crystal	space group	theory	remark	energy of mixing from Bi2O2Se and Bi2O2Te in the I4/mmm structure [meV/atom]
Bi8O8TeSe3	C2/m, No. 12	PBE	doubtful: it includes the strain energy of another functional's geometry	5.591